DFT results

Compound & System & Theory & Remark & ⁶⁷Zn NQCC (C_Q) [MHz] & Quadrupolar asymmetry \\
\hline
amorphous InGaZnO4 (cooled at 270 K/ps) & Zn atom (bonded to 3 O and 1 H; to 4 O without the defect; 1.79 Å from the defect) at an O vacancy holding one H (charge +1; as H on metal; the missing O was bonded to 1 In, 1 Ga and 2 Zn; nearest metals Ga at 1.9 Å, In at 2.2 Å, Zn at 2.3 Å, Zn at 2.5 Å and Zn at 3.6 Å) & r2SCAN & such values missed their lab check; a learned potential made the glass; includes a lasting rearrangement of the glass & -31.7 & 0.23 \\